## bare W(110), reaction AlMe3 → C3H8Al* + H* (by C-H scission; AlMe3 = trimethylaluminium) at a full inhibitor layer of butanethiol (bound by BuSH → C4H9S* + ½ H2; 6.1 per nm²), less one molecule per cell,, 1.48 nm² cell
r2SCAN+rVV10 results
remark: not checked against measurements; other bonds change too; the inhibitors move aside, over an unknown barrier; the reference layer relaxed to a lower form
E(adsorbed products) − E(separated reactants): -1.67 eV

## bare Co(0001), reaction CoCp(CO)2 → C7H4CoO2* + H* (by C-H scission; CoCp(CO)2 = dicarbonyl(cyclopentadienyl)cobalt), 0.84 nm² cell
r2SCAN+rVV10 results
remark: not checked against measurements; other bonds change too
reaction energy from the separated reactants to the adsorbed products, with the surface annealed: -2.42 eV

## a-HfO2 (OH coverage 6.7 nm⁻²) after O-H(surf) + Ru(PhEt)(Et-chd)(g) → O-Ru(PhEt)(Et-chd·H)(surf), reaction Ru(PhEt)(Et-chd·H)* + H2 → RuH(PhEt)(Et-chd·H)* + H* (with that H on an atom that held the fragment), 1.19 nm² surface unit cell
r2SCAN+rVV10 results
remark: not checked against measurements; one patch of a glass that a learned potential made; the precursor's own reaction is doubtful
E(adsorbed products) − E(separated reactants): 1.04 eV

## O-terminated TiN(111) with 1 ML O on the sites of the next N layer and H on 1/3 of the O atoms, reaction O-H* + CoCp(CO)2 → O-Co(CO)2* + CpH (CoCp(CO)2 = dicarbonyl(cyclopentadienyl)cobalt), 0.93 nm² surface unit cell
r2SCAN+rVV10 results
remark: not checked against measurements; a structure isn't fully relaxed
E(adsorbed products) − E(separated reactants): -0.18 eV
gaseous product desorption energy: 0.85 eV